Q: What does harmonic transition-state theory on optB88-vdW//rev-vdW-DF2 give for the decomposition of surface-bound BHF2 to surface-bound BF2 and hydrogen adatom on Ir(100) (remark: the same calculation in rev-vdW-DF2 missed its lab check on barriers; no saddle, as the path falls straight to the products; a reactant or product has no intact minimum)?
A: The log₁₀(k_−1/s⁻¹), reverse step, per site with θ = 1 for each reacting adsorbate, T = 300 °C is 1.5.

Q: What does harmonic transition-state theory on rev-vdW-DF2 give for the reaction MoH2Cp2* + O* → MoH2(Cp)* + cyclo[CH(O)CHCHCHCH]* on Mo(321) (remark: this method missed its lab check on barriers; the path's real top is probably higher; only an estimate, as no saddle converged)?
A: The log₁₀(k_−1/s⁻¹), reverse step, per site with θ = 1 for each reacting adsorbate, T = 300 °C is -4.5.

Q: What does harmonic transition-state theory on optB88-vdW//rev-vdW-DF2 give for Al(CH3)3* → Al(CH3)2* + CH3* over CoAl(110) terminated by Al and Co, CH3 precoverage 6.6 nm⁻² (0.91 nm² cell) (remark: the same calculation in rev-vdW-DF2 missed its lab check on clean surfaces' barriers; the layer rearranges into a higher form than its reference, and a lower one may exist; an adsorbed state may be short-lived; only an estimate, as no saddle converged; DFT didn't follow the whole path)?
A: The log₁₀(k_−1/s⁻¹), reverse step, per site with θ = 1 for each reacting adsorbate, T = 300 °C is -3.2.

Q: What does harmonic transition-state theory on RPBE//rev-vdW-DF2 give for dissociation of adsorbed Si3H8 into SiH3SiH2SiH2* and H* on Si-terminated MoSi2(112) (tetragonal phase) bearing 1.8 C6H6 per nm² (1.65 nm² cell) (remark: an adsorbed state may be short-lived)?
A: The log₁₀(k_−1/s⁻¹), reverse step, per site with θ = 1 for each reacting adsorbate, T = 300 °C is 1.4.